Simulation summary

Formula & Space group & Case & Functional & Hole effective mass (harmonic mean over directions) [m_e] \\
\hline
ZnSiCl$_6$ & - & 2D form & r2SCAN & 1.874 \\
Ca$_2$MgH$_4$P$_2$O$_{10}$ & No. 2 & - & PBEsol & 2.886 \\